Computed values

A Zn atom (bonded to 4 O at 1.93 to 2.07 Å) in amorphous InGaZnO4 (defect-free, quenched sample 6) was studied in LAK on r²SCAN geometries (remark: such values missed their lab check; a learned potential made the glass), where its ⁶⁷Zn quadrupolar coupling constant C_Q equals 19.8 MHz. Within r²SCAN with semicore states, a Zn atom (bonded to 4 O at 1.91 to 2.10 Å) in amorphous In-Ga-Zn oxide (In:Ga:Zn = 5:1:6) (defect-free, quenched sample 1) (remark: such values missed their lab check; a learned potential made the glass) is found to have a ⁶⁷Zn quadrupolar coupling constant C_Q of 22.9 MHz.